First-principles data

| Compound | System | Theory | Remark | Result |
|---|---|---|---|---|
| clean copper (100) surface | reaction MoCl5 → MoCl4* + Cl*, A = 1.01 nm² per cell | r2SCAN+rVV10 | this method missed its lab check on barriers; the saddle may be that of another motion | activation barrier (from the adsorbed state) 0.25 eV; transition-state energy (relative to the separated reactants) -4.20 eV |
| TiN(111) capped with a complete F layer in place of the next N layer | reaction F* + Hf(NMe2)4 → NMe2* + HfF(NMe2)3 (Hf(NMe2)4 = tetrakis(dimethylamido)hafnium), A = 0.93 nm², P = 10 Pa | transition-state theory on optB88-vdW//r2SCAN+rVV10 | r2SCAN+rVV10 missed its lab check on sticking probabilities; crowded by its periodic images; the product isn't quite the equation's; the saddle may be that of another motion | log10 of the net rate per site in s⁻¹, ignoring competing reactions (150 °C) -15.9; log10 of the net rate per site in s⁻¹, ignoring competing reactions (250 °C) -13.9; log10 of the net rate per site in s⁻¹, ignoring competing reactions (350 °C) -12.5; log10 of the net rate per site in s⁻¹, ignoring competing reactions (450 °C) -11.5 |
| clean ruthenium (0001) surface | full inhibitor layer of pinacolborane (bound by HBpin → BC6H12O2* + ½ H2), 2.5 molecules per nm² in a 1.57 nm² surface cell | RPBE//r2SCAN+rVV10 | r2SCAN+rVV10 missed its lab check on layers' densities and losses | mean reaction energy per molecule 0.42 eV |
| clean tungsten (110) surface | AlCl3 adsorbed on a full inhibitor layer of aniline (bound by aniline → C6H6N* + ½ H2; 2.7 per nm²), A = 1.48 nm² per cell | transition-state theory on rev-vdW-DF2//r2SCAN+rVV10 | not checked against measurements; with estimated vibrations | Arrhenius activation energy of molecular desorption (250 °C) 1.49 eV; log10 of the rate constant of molecular desorption in s⁻¹ (150 °C) -1.1; log10 of the rate constant of molecular desorption in s⁻¹ (250 °C) 2.3; log10 of the rate constant of molecular desorption in s⁻¹ (350 °C) 4.6 |
| amorphous HfO2 with 6.7 OH per nm² | tetrakis(dimethylamido)hafnium adsorbed on a full inhibitor layer of FC6H4NH2 (bound by FC6H4NH2 + OH* → C6H5NF* + H2O; 3.3 per nm²), less one molecule per cell,, 1.19 nm² cell | transition-state theory on rev-vdW-DF2//r2SCAN+rVV10 | not checked against measurements; one patch of a glass that a learned potential made; with estimated vibrations | Arrhenius activation energy of molecular desorption (250 °C) 0.81 eV; log10 of the rate constant of molecular desorption in s⁻¹ (150 °C) 9.5; log10 of the rate constant of molecular desorption in s⁻¹ (250 °C) 11.3; log10 of the rate constant of molecular desorption in s⁻¹ (350 °C) 12.6 |
| amorphous Si$_3$N$_4$ surface with 4.3 NH$_2$ nm⁻² and 4.3 NH nm⁻² | bis(cyclopentadienyl)dihydridomolybdenum adsorbed on a full inhibitor layer of acetic acid (bound by AcOH + NH2* → C2H3O2* + NH3; 4.3 per nm²), A = 1.16 nm² per cell | r2SCAN+rVV10 | one patch of a glass that a learned potential made; the slab has a lower form | shortest distance from the molecule's H to an inhibitor's O 2.33 Å; height of the precursor's Mo above the undisturbed layer's top heavy atom 1.6 Å; net Bader charge of the adsorbed molecule 0.01 e |
| a-SiO$_2$ with 4.1 F/nm² | reaction F* + Hf(MeCp)2Me(OMe) → Me* + Hf(MeCp)2F(OMe) (Hf(MeCp)2Me(OMe) = methoxo(methyl)bis(methylcyclopentadienyl)hafnium), A = 1.45 nm² per cell | r2SCAN+rVV10 | this method missed its lab check on barriers; a lower path may exist; one patch of a glass that a learned potential made; the slab has a lower form | transition-state energy (relative to the separated reactants) 0.31 eV |
| native oxide of molybdenum, modeled as amorphous MoO$_3$ with 4.1 OH per nm² | reaction Hf(NMe2)4 → Hf(NMe2)3* + NMe2* (Hf(NMe2)4 = tetrakis(dimethylamido)hafnium) at a full inhibitor layer of bis(dimethylamino)dimethylsilane (bound by SiMe2(NMe2)2 + H* → SiC4H12N* + C2H7N; 2.0 per nm²), less one molecule per cell,, A = 1.46 nm², P = 10 Pa | transition-state theory on optB88-vdW//r2SCAN+rVV10 | not checked against measurements; from a constrained structure, not a true saddle; in the adsorbed product the ligand only bridges to the surface; its electronic state is in doubt; no saddle was found; one patch of a glass that a learned potential made; the product can fall back, so it assumes a further step that takes 1 s; with estimated vibrations | log10 of the net rate per site in s⁻¹, ignoring competing reactions (150 °C) -2.5; log10 of the net rate per site in s⁻¹, ignoring competing reactions (250 °C) -1.9; log10 of the net rate per site in s⁻¹, ignoring competing reactions (350 °C) -1.9 |